Pt7Cu4 (P-1), (010) surface, 13.8 Å film by r2SCAN+SOC -> work function 5.1 eV
tetragonal Nb-Pt compound NbPt₂ (I4/mmm, No. 139), (110) surface, 11.9 Å film by r2SCAN -> work function 4.8 eV
trigonal barium strontium copper silicide BaSrCu₂Si₂ (P3̄m1, No. 164), (112̄0) surface, 4.1 Å film by r2SCAN -> work function 2.8 eV
trigonal gold silver indium antimonide Au₂AgInSb (P3m1, No. 156), (112̄0) surface, 6.4 Å film by MS-PBEl -> work function 4.5 eV
tetragonal Ni₅SiSe₂ (I4/mmm, No. 139), two-dimensional crystal, 1 layer by HSE06+D3(BJ) -> work function 4.9 eV
tetragonal rutile vanadium(IV) oxide, (110) surface, 9.6 Å film by HSE06 -> work function 6.1 eV [observed: VO2 (P21/c): work function = 4.81 eV]
monoclinic Ag₂Te₂S (C2/m, No. 12), (010) surface, 8.5 Å film by r2SCAN -> work function 5.2 eV
Co2PtTe6 (P-31m), (11-20) surface, 13.4 Å film by HISS -> work function 5.6 eV